DFT results

## reaction Ru(Me-amd)2(CO)2* → Ru(CH3NC(CH3)NCH2)(Me-amd)(CO)2* + H* on Ru(0001) precovered with 1.3 Me-amd per nm², 1.59 nm² cell, Me-amd: N,N'-dimethylacetamidinate
harmonic transition-state theory on optB88-vdW//rev-vdW-DF2 results
remark: the same calculation in rev-vdW-DF2 missed its lab check on clean surfaces' barriers; the search may have missed a lower arrangement of the layer; may be too fast, as any rise to the separated fragments isn't counted
log10(kf/s⁻¹) at 200 °C: 8.6
log10(kf/s⁻¹) at 300 °C: 9.4
log10(kf/s⁻¹) at 400 °C: 10.0
log10 of the probability of reaction per impinging gas molecule at 300 °C, provided the layer does not block it: 0.0

## reaction Rh(cod)(Cp)* → Rh(Cp)* + cod* on Rh(211) precovered with 1.1 (Cp) per nm², 1.78 nm² cell, cod: 1,5-cyclooctadiene
harmonic transition-state theory on RPBE//rev-vdW-DF2 results
remark: an adsorbate's ring lies on the surface, and has nearly left its metal; DFT didn't follow the whole path; may be too fast, as any rise to the separated fragments isn't counted; the reactant is unbound in this method, so this means little
log10(kf/s⁻¹) at 200 °C: 12.8
log10(kf/s⁻¹) at 300 °C: 13.0
log10(kf/s⁻¹) at 400 °C: 13.1

## *HCHO → *CH₂ + *O on PF₃*-precovered Ir(111), 2.9 PF₃* nm⁻², 1.03 nm² of surface per periodic cell
harmonic transition-state theory on optB88-vdW//rev-vdW-DF2 results
remark: the same calculation in rev-vdW-DF2 missed its lab check on clean surfaces' barriers
log10(kf/s⁻¹) at 200 °C: 3.2
log10(kf/s⁻¹) at 300 °C: 5.0
log10(kf/s⁻¹) at 400 °C: 6.2

## SiH₄(ads) → SiH₃(ads) + H(ads) on Mo(321) at a Cl precoverage of 7.2 nm⁻², 1.11 nm² of surface per periodic cell
harmonic transition-state theory on optB88-vdW//rev-vdW-DF2 results
remark: the same calculation in rev-vdW-DF2 missed its lab check on clean surfaces' barriers; an adsorbed state may be short-lived; it may split as it lands
log10(kf/s⁻¹) at 200 °C: 13.0
log10(kf/s⁻¹) at 300 °C: 13.1
log10(kf/s⁻¹) at 400 °C: 13.1